Computed values

Formula, Symmetry, System, Functional, Result
NaAuBr3, C2/m, sheared by +1.12% between the [001] and [010] axes, PBE, calculated bandgap energy 0.4 eV
ZrSnSe4, -, "two-dimensional (2D) nanosheet, constrained to the TiSnSe4 lattice", PBEsol, mean nearest-neighbor separation 2.664 Å; thickness t measured between outermost atomic centres 3.299 Å; average Zr-site bond length (6 nearest neighbors) 2.667 Å